Compound & Space group & Method & Result \\
\hline
BaPtGa & P213 & DFT (r2SCAN) & flat-surface solar absorptance 54 %; −ε′/ε″ (532 nm) 0.00; reflectance at 532 nm 48 %; visible light transmission (VLT) at 10 nm film thickness 29 % \\
cubic Th3AlC & Pm-3m & DFT (r2SCAN) & flat-surface solar absorptance 37 %; −ε′/ε″ (633 nm) 0.43; reflectance at 633 nm 65 %; visible light transmission (VLT) at 10 nm film thickness 23 % \\